compound; case; method; remark; initial-state In 1s binding-energy shift (relative to its element's mean in the defect-free film) [eV]; initial-state In 1s binding-energy shift (relative to the same atom without the defect) [eV]
amorphous InGaZnO₄ quenched at 3 K/ps; "In atom (bonded to 6 O; 3.39 Å from the defect) at an O vacancy holding two H (charge +2; as one H on metal and a hydroxyl; the missing O was bonded to 1 In, 1 Ga and 2 Zn; nearest metals Ga at 1.9 Å, Zn at 2.1 Å, Zn at 2.5 Å, In at 2.6 Å and Ga at 3.5 Å)"; DFT (r2SCAN); "not checked against measurements; a learned potential made the glass; includes a lasting rearrangement of the glass; without the cell's charged background, about 0.2 eV higher per unit of positive charge; with the core hole its sign may differ"; 0.04; -0.21